Computed values

- monoclinic HfO2 [P21/c], S on O's site, charge -1, spin 1/2, on the O site with 3 Hf at a mean 2.08 Å, about C1 symmetry, nucleus: Hf with 7 O at 2.05 to 2.24 Å, 3.31 Å from the atom with the most spin: hybrid DFT (HSE06) (remark: hardly checked against measurements for such a metal; the orbital term is left out, and may be large; the isotropic part lacks core polarization) ¹⁷⁷Hf principal hyperfine coupling constant (smallest in magnitude) 7.96 MHz, principal component of A(¹⁷⁷Hf) with the second-largest magnitude 9.38 MHz, hafnium-177 hyperfine interaction tensor eigenvalue farthest from zero 10.1 MHz